formula	symmetry	system	method	remark	result	observed
tetragonal O6Pb2RuSn	P4/mmm, #123	-	PBE	-	density 9.081 g/cm³; mean distance to the nearest neighbour 2.178 Å; lattice constant a 4.023 Å; lattice constant c 8.251 Å; mean distance from the Pb site to its 12 nearest neighbours 2.869 Å	-
Sn$_2$Ge$_2$SeTe$_3$	Cm	-	GLLB-SC	doubtful	mean electron mass 0.21 m_e	-
Cd$_3$ZnTe$_4$ (cadmium zinc telluride)	P$\bar{4}$3m	-	PET-OMat-S (machine-learned potential)	-	lowest optical phonon at the zone centre (negative if imaginary) 35.19 cm⁻¹	-
cubic BiI6Na2Rb	Fm-3m, #225	-	SevenNet-0 (machine-learned potential)	-	lowest optical phonon at the zone centre (negative if imaginary) 15.92 cm⁻¹	-
cubic perovskite barium stannate	-	-	LAK	-	shear modulus (Hill average) 101.7 GPa; Young's modulus (Hill average) 251.4 GPa; elastic constant C11 283.4 GPa; elastic constant C12 96.00 GPa; elastic constant C44 107.4 GPa	shear modulus = 99.9 GPa (cubic, ceramic, 298 K, about 95% dense), Young's modulus = 244 GPa (ceramic, 298 K, 95% dense)
HfZr$_2$O$_6$ (hafnium zirconium oxide)	Immm	-	PBE	doubtful	hole mass (harmonic mean over directions) 0.711 m_e	-
InGaS$_2$ (indium gallium sulfide)	P$\bar{6}$m2	-	PBE+D3	-	volume 24.5 Å³/atom	-
MgZn$_4$O$_5$ (magnesium zinc oxide)	R$\bar{3}$m	shear strain of +2.25% between the [0001] and [11$\bar{2}$0] directions	PBE	-	mean electron mass 0.20 m_e	-
Li2MnN2	P-3m1	-1.5% uniaxial strain along [1-100]	r2SCAN	-	largest spin moment on one atom 2.650 μB; energy relative to the unstrained cell 1.956 meV/atom; uniaxial stress, positive in tension -5.078 GPa	-
wurtzite ZnS	P63mc	-	PBEsol	-	computed band gap 1.93 eV	band gap = 3.91 eV (2H, 2 K, gap at Gamma)
Mg2SiO4	Fd-3m	-	HSE06@PBE	-	computed band gap 6.94 eV	Mg2SiO4 (forsterite, Pnma): band gap = 8.4 eV (single crystal)
Ga$_4$AlSbAs$_4$	I$\bar{4}$m2	-	PBE+D3(BJ)	-	mean electron mass 0.03 m_e	-
SrPd$_2$As$_2$ (strontium palladium arsenide)	I4/mmm	external pressure of 8 GPa	LDA	-	lattice constant a 4.211 Å; lattice constant c 9.996 Å; density 8.439 g/cm³; mean distance to the nearest neighbour 2.598 Å; shortest distance from Pd to its first shell of neighbours 2.469 Å; longest distance from Pd to its first shell of neighbours 2.469 Å	SrPd2As2 (I4/mmm) at ambient pressure: a = 4.383, c = 10.179 Å
SrSnS$_3$ (strontium tin sulfide)	R3m	external pressure of 3 GPa	GW (G0W0@PBEsol)	-	computed smallest direct gap 0.884 eV	-
AgCu$_4$In intermetallic	P$\bar{6}$m2	-	MACE-MPA-0 (machine-learned potential)	-	elastic constant C11 66.68 GPa; elastic constant C12 207.5 GPa; elastic constant C13 43.20 GPa; elastic constant C33 220.3 GPa; elastic constant C44 7.96 GPa	-
In$_2$GaNAs$_2$	Imm2	(010) in-plane biaxial strain of +0.8%	PBE	-	longest distance from In to its first shell of neighbours 2.202 Å; strain normal to the (010) plane -0.476 %	-